Crystal	Symmetry	Theory	Conduction-band effective mass [m₀]
NaAg₂PS₄	P4̄2₁m	DFT (PBE)	0.27